## Zn2SnO4 (P4_122), Pd in an interstitial position (Pd_i)
DFT-r2SCAN results
net atomic charge of Pd from Bader analysis, defect charge state +4: 1.43 e
net atomic charge of Pd from Bader analysis, defect charge state +3: 1.20 e
net atomic charge of Pd from Bader analysis, defect charge state +1: 0.46 e
net atomic charge of Pd from Bader analysis, defect charge state 0: 0.04 e

## alpha-MoTe2, Pd-on-Mo substitution (Pd_Mo)
r2SCAN+rVV10 results
net atomic charge of Pd from Bader analysis, defect charge state +2: -0.22 e
net atomic charge of Pd from Bader analysis, defect charge state +1: -0.22 e